DFT results

rev-vdW-DF2 predicts that the CHCCHO/Rh(100) adsorption system has a smallest bond length between C of the adsorbate and Rh of the surface of 1.98 Å, a smallest bond length between O of the adsorbate and Rh of the surface of 2.13 Å, a C-H bond length of the adsorbed species of 1.10 Å, a d_C–C of the adsorbed species of 1.43 Å and a C-O bond length of the adsorbed species of 1.36 Å.